Li2Cd2PSb (R3m) | PET-OMat-S (machine-learned potential) | ΔH_f -0.40 eV atom⁻¹